DFT results

- Sn4Hf3ZrS12 (Pm): CAM-B3LYP theoretical electronic band gap 4.6 eV
- Ba2SrMgO (P4/mmm), K substituting for Ba, 1 in 12: PBEsol ΔE<sub>sub</sub> 0.7 eV
- tetragonal MgCsP (P4/nmm): r2SCAN atomic volume 29 Å3/atom
- tetragonal ordered Mg<sub>1.5</sub>Zn<sub>0.5</sub>Au (P4/mmm), Hg replacing Au, 1 out of 16: PET-OMAD-S (machine-learned potential) ΔE<sub>sub</sub> 0.7 eV
- orthorhombic ordered In<sub>0.25</sub>Ga<sub>0.75</sub>Se (Pmm2), I replacing Se (site 2 of 4), 1 out of 16: r2SCAN+rVV10 (remark: doubtful: it includes the strain energy of another functional's geometry) ΔE<sub>sub</sub> 1.5 eV
- rhombohedral AlSc<sub>6</sub>N<sub>7</sub> (R-3m), Ge replacing N (site 1 of 4), 14.3% Ge substitution: PBEsol theoretical HOMO-LUMO energy gap ΔE<sub>HL</sub> 0.000 eV
- ZnIn2SnSb4 (I-42m), (100) surface, 12.8 Å film: PBEsol electron affinity χ 4.4 eV
- orthorhombic InAlBa<sub>3</sub>O<sub>6</sub> (Cmcm): MACE-MPA-0 (machine-learned potential) bulk modulus 95 GPa
- hexagonal InCu<sub>4</sub>Mn (P6<sub>3</sub>mc), neutral Cu-on-Mn antisite, supercell size: 36 atoms: PBEsol+DMFT largest long-lived d-shell local moment in the paramagnetic state 3.733 Bohr magnetons, largest equal-time local magnetic moment of any d shell 3.833 Bohr magnetons
- cubic AmP(1 1 0) surface (Fm-3m), film thickness 11.9 Å: PBEsol+SOC mean density of states in a window of roughly ±0.2 eV centred on E<sub>F</sub> 1.859 states/eV per atom, max. atomic spin moment m<sub>s</sub> 5.950 Bohr magnetons, maximum absolute site-resolved orbital moment m<sub>orb</sub> 1.200 Bohr magnetons
- monoclinic AgIBr<sub>2</sub> (C2/m): PET-OMAD-S (machine-learned potential) atomic volume 30 Å3/atom
- tetragonal Ga<sub>4</sub>BAs<sub>5</sub> (I-4), Ge replacing As (next to 4 Ga), 1 out of 15: rSCAN (remark: doubtful: it includes the strain energy of another functional's geometry) ΔE<sub>sub</sub> 1.5 eV